AgCu2La8 (C2/m) by N12 => density of states within about 0.4 eV of the Fermi level 1.373 states/eV per atom
YLu2Sc3Pd6 (Immm) by HSE06 => density of states within about 0.4 eV of the Fermi level 0.501 states/eV per atom
(110) Au2Mg3Zr surface (Pmc21), 12.1 Å slab by HSE06 => computed band gap 0.00 eV
Ca5Ir3O8S4 (Amm2) by SevenNet-l3i5 (machine-learned potential) => volume 15.3 Å³/atom